## LiCo3Fe2O8 in R-3m
r²SCAN+U results
crystallographic density D_x: 5.33 g/cc

## K2Hg3Ge2S8 in C2
PBE results
ΔE_f: -0.55 eV per atom

## Ba4CuO5 in P2_1/m
r2SCAN results
calculated bandgap energy: 1.03 eV

## K2Se2S in Cmc2_1, spin-unpolarized
r2SCAN results
crystallographic density D_x: 2.94 g/cc
cohesive energy: 2.87 eV per atom